Calculated properties

Within LAK, Ca2PdPtO6 [P312] is found to have an enthalpy of mixing ΔH_mix from the P6322 end members CaPdO₃ and CaPtO₃ of -2.472 meV/atom.